Compound & Symmetry & Theory & Remark & net magnetic moment μ [μ_B/atom] \\
\hline
AgSbCl6 & R-3 & r2SCAN+rVV10 & - & 0.00 \\
YBiThO6 & Imm2 & DFT (r2SCAN) & - & 0.00 \\
Mg2VF6 & P42/mnm & DFT (r2SCAN) & the magnetic order is undecided & 0.33 \\
SrRh2Cu3 & P6/mmm & DFT (r2SCAN) & - & 0.17 \\
CrVI2Cl2 & C2/c & r2SCAN+U+rVV10 & - & 0.00 \\
LaCo3Cu2 & P6/mmm & DFT (r2SCAN) & - & 0.00 \\
Cs2FeCrS4 & C2/m & r2SCAN+rVV10 & - & 0.00 \\
Li2CoGeO4 & Pc & r2SCAN+U & - & 0.00 \\
Mo2RuB2 & P4/mbm & DFT (r2SCAN) & - & 0.26 \\
LaZrSbO6 & P312 & DFT (PBE) & - & 0.00 \\
MgAl2SnAs4 & I-4 & r2SCAN+rVV10 & - & 0.00 \\
Sr2InTaO6 & I4/m & DFT (r2SCAN) & - & 0.00 \\
BaAlSi & P213 & DFT (PBE) & - & 0.00 \\
UO2(OH)2 & P21/c & r2SCAN+rVV10 & - & 0.00 \\
Ba2SnWO6 & Fm-3m & DFT (r2SCAN) & - & 0.00 \\
NdMnCo3B & P6/mmm & DFT (r2SCAN) & 4f moments left out & 0.00 \\
YFe4Al4Si4 & I4/mmm & DFT (r2SCAN) & - & 0.00 \\
Li2CaZrO4 & I-4m2 & DFT (r2SCAN) & - & 0.00 \\
HfCu & P21/m & DFT (PBE) & - & 0.00 \\
PbBiO2I & C2/m & hybrid DFT (HSE06) & - & 0.00 \\
PbSCl & C2/m & r2SCAN+rVV10 & - & 0.00 \\
CsYZnTe3 & Cmcm & DFT (PBE) & - & 0.00 \\
La2NCl2F & Ibam & r2SCANh & - & 0.00 \\
Ag2Hf3O7 & P63 & hybrid DFT (HSE06) & - & 0.00 \\